Cs2PdAuO4 in Amm2, (010) surface plane, 13.0 Å thick film by DFT-PBEsol -> surface energy σ 0.2 J m-2
CaAuZn3 in C2/c, neutral calcium vacancy (V_Ca), 30 atoms per supercell by HSE12s -> D(E) averaged from about 0.4 eV below to about 0.4 eV above EF 0.355 states/eV per atom
SrLaCo in Cmcm by DFT-HSE06 -> calculated E_gap 0.0 eV
MoAl, slab cut parallel to the (100) plane, roughly 8 Å in thickness, outermost Al sites occupied by Pt by DFT-PBEsol -> electron work function 4.2 eV
V5Mo in Cmmm, (100) surface, 6.3 Å film by DFT-r2SCAN -> electron work function 4.9 eV
Pt2CoPdNi4Si4 in I4mm by DFT (LDA) -> formation energy per atom -0.7 eV per atom
KAuC2 in P4/mmm, (110) surface plane, 6.0 Å thick film by BEEF-vdW -> electron affinity χ 2.8 eV
Nb4WC2N3 in P3m1, fluorine at the carbon position (F_C) (site 1 of 2), sublattice concentration 1/8 by DFT-PBEsol -> D(E) averaged from about 0.4 eV below to about 0.4 eV above EF 0.269 states/eV per atom
ZrGe2O6 in C2/c, V substituting for Zr, 1 in 4 by DFT-HSE06 -> calculated E_LUMO − E_HOMO 2.984 eV, net spin magnetisation per cell 1 μB, maximum spin magnetic moment on a single atom 0.823 μB
Nb4HgAlC2 in Amm2 by DFT-PBEsol -> D(E) averaged from about 0.4 eV below to about 0.4 eV above EF 0.404 states/eV per atom
CaLaAuCu in F-43m, neutral lanthanum on the gold site (La_Au), 32 atoms per supercell by DFT-PBEsol -> D(E) averaged from about 0.4 eV below to about 0.4 eV above EF 0.752 states/eV per atom
VIr3 in Pm-3m, gold at the vanadium position (Au_V), sublattice concentration 1/8 by PET-OMat-S (machine-learned potential) -> energy of substitution 3.2 eV